Calculated properties

With SevenNet-l3i5 (machine-learned potential), we obtain for AgCu2Al (space group P3m1) an E_f of -0.1 eV atom⁻¹.
As measured, Ta2O5 (phase not stated) has a static permittivity of 25 (298 K, approximate). Calculations on Ta2O5 (ditantalum pentoxide) (space group Pmmn, orthorhombic) with DFT-PBE yield a static dielectric constant ε_0 of 47.
With optB88-vdW, we obtain for La2Pt2GaAs (space group Imm2, orthorhombic) an average DOS within approximately ±0.2 eV of the Fermi level of 0.470 states/eV per atom.
Calculations on a sheet of HfTe2 (hafnium(IV) telluride) with hybrid DFT (HSE06) (remark: doubtful: this k-mesh is coarse for a metal) yield a work function Φ of 4.7 eV.
With Vashishta (force field), we obtain for wurtzite indium monophosphide (+1.2% [0001] uniaxial strain) a ΔE vs. the undeformed cell of 1.205 meV/atom and a tension-positive uniaxial stress of 1.279 GPa.
Calculations on Hg6S2Se3Te (space group P3m1, trigonal) (biaxially strained by +1% in the (0001) plane) with PET-OMAD-S+D3(BJ) (machine-learned potential) yield a ΔE vs. the undeformed cell of 1.441 meV/atom and a ⟨σ_∥⟩ (tension positive) of 0.800 GPa.
With DFT (r2SCAN), we obtain for Ni3PtSi4 (space group Pm, monoclinic) (+2.4% [001] uniaxial strain) a longest Si bond length in the first coordination shell of 2.747 Å and a mean transverse strain ε_trans of -0.743 %.
With DFT-PBE, we obtain for S (elemental sulfur) (space group Pmma, orthorhombic) an average DOS within approximately ±0.4 eV of the Fermi level of 0.477 states/eV per atom.
With SevenNet-l3i5 (machine-learned potential), we obtain for In6As2PSb3 (space group P31m, trigonal) an E_f of -0.2 eV atom⁻¹.
With PET-OMat-S (machine-learned potential), we obtain for CrTi4NbN6 (space group P-3m1, trigonal) (remark: without LO-TO splitting) a highest Γ-point phonon frequency of 567 cm^-1.
With GFN1-xTB (tight binding), we obtain for GaAlPAs (space group Pmm2) (-2.4% uniaxial strain along [010]) a cell volume per atom of 22 Å³/atom.
Calculations on BaSr2Ti3O9 (space group P-3m1) with DFT-PBEsol yield a conduction-band effective mass of 0.55 mₑ.
Calculations on W3GeO8 (space group Pmmm, orthorhombic) (cell parameters taken from Sn3GeO8) with DFT (r2SCAN) yield a mean nearest-neighbor separation of 1.965 Å and an average nearest-neighbor distance at the 6-coordinate W site of 2.036 Å.
With DFT-PBEsol, we obtain for CdZnSe2 (space group P-4m2, tetragonal) a lowest zone-center optical phonon frequency (negative if imaginary) of 52.52 cm^-1.
With DFT (r2SCAN), we obtain for Sr2CaRu3O9 (space group P4/mmm, tetragonal) (remark: doubtful) a maximum local spin moment of 1.149 Bohr magnetons.
Calculations on MgCd2HgS4 (space group P3m1, trigonal) with DFT-PBE yield a hole conductivity effective mass (directional harmonic mean) of 0.306 mₑ.
Calculations on Hf2ZrN2 (space group R-3m, rhombohedral) (biaxially strained by +1.2% in the (10-10) plane) with PET-OMAD-S (machine-learned potential) yield a ΔE vs. the undeformed cell of 4.655 meV/atom and a ⟨σ_∥⟩ (tension positive) of 4.400 GPa.
Calculations on Ti2TaNi2PdGe3 (space group Amm2) with WC yield a computed band gap of 0.0 eV.
Calculations on LiLuO2 (space group I41/amd, tetragonal) with DFT-PBEsol yield a static dielectric constant ε_0 of 19.
Calculations on WMoTeSe3 (space group P1, triclinic) with rVV10 (remark: doubtful: it relaxed to a cell whose proportions differ from the given one's by over 8%) yield a hole conductivity effective mass (directional harmonic mean) of 1.084 mₑ.
Calculations on CaRuO2Se (space group P4/mmm, tetragonal) (15 GPa) with DFT-PBEsol (remark: doubtful) yield a maximum local spin moment of 0.000 Bohr magnetons.
With DFT-PBE, we obtain for Pb2CdSe3 (space group P-3m1, trigonal) a lowest zone-center optical phonon frequency (negative if imaginary) of 41.85 cm^-1.
With DFT-PBE, we obtain for a sheet of VSnS4 (in-plane uniaxial ε = +1%, ⊥ shortest lattice translation) a work function Φ of 5.9 eV.
With DFT (r2SCAN), we obtain for CsNiI3 (space group P63/mmc) (remark: doubtful) a conduction-band effective mass of 1.92 mₑ.